HSEsol predicts that Cr2GeO4F2 (#62) (in the V2GeO4F2 lattice) has a highest spin magnetic moment among all atomic sites of 2.424 μB. DFT (PBEsol) predicts that Rh5Ga2As (#55) ((100)-plane biaxial strain: +1%) has a unit cell dimension a of 5.321 Å, a lattice constant b of 10.23 Å, a unit-cell edge length c of 4.064 Å, a theoretical density of 10.94 g cm⁻³, an average nearest-neighbor distance ⟨dNN⟩ of 2.466 Å and a minimum first-shell distance around Ga of 2.471 Å. DFT (PBE) predicts that Li8VO6 (R-3) has a V/N of 8.3 A^3/atom. DFT (PBEsol) predicts that Al2PAs (R3m) has an average electron effective mass of 0.31 m0. PW91 predicts that InGa2P3 (#156) has a theoretical electronic band gap of 0.76 eV. DFT (PBE) gives SrAs2O6 (#162) (remark: without LO-TO splitting) a highest-frequency Γ mode without LO–TO splitting of 703 cm-1. SevenNet-0 (machine-learned potential) gives MgMn2Se4 (#227) an isotropic aggregate VP of 3.921 km s⁻¹, a vt (polycrystal) of 1.820 km s⁻¹ and a Debye temperature derived from elastic moduli of 214.4 K. DFT (PBEsol) predicts that Li2MgTl (#225) has a theoretical electronic band gap of 0.00 eV. In experiments on unstrained LaAlO3 (perovskite), the band gap is 5.6 eV (d-state bandgap). GW (G₀W₀@PBE) predicts that cubic perovskite LaAlO3 (+1.5% [110] uniaxial strain) has a theoretical electronic band gap of 4.53 eV. As measured, unstrained FeAs (MnP type, Pnma) has an ordered moment of 0.5 μB (for Fe, double-helical magnetic order). DFT-LDA predicts that MnP-type FeAs ((010)-plane biaxial strain: -1.2%) (remark: doubtful: the smearing may have much effect on the result) has a highest spin magnetic moment among all atomic sites of 0.729 μB. revPBE gives RuSi2 (#225) (in the CoSi2 lattice) a theoretical electronic band gap of 0.00 eV. vdW-DF-cx predicts that Y2ZrN2S2 (#187) (remark: doubtful: it includes the strain energy of another functional's geometry) has a ΔHf of -1.80 eV/atom.